First-principles data

crystal  system  theory  peak restoring force on Ni [eV/Å]  vertical distance risen by Ni at the point of strongest force [Å]  polar emission angle as the Ni comes clear of the surface [°]  kinetic energy of Ni parallel to the surface at the moment of escape [eV]  total kinetic energy of the slab atoms at the moment the Ni comes clear [eV]  Δr_max of the slab atoms as the ejected Ni comes clear [Å]
bare NiAl(110) slab  recoil ejection of Ni from the surface, kick along the outward normal to the Ni atom, which has 4 Ni-Ni and 6 Ni-Al bonds to the surface and lies 0.17 Å below the highest atom, 0.92 nm² cell at 0 K, one trajectory after a recoil of 6.227 eV  r²SCAN molecular dynamics  2.31  2.10  2  0.00  0.21  0.17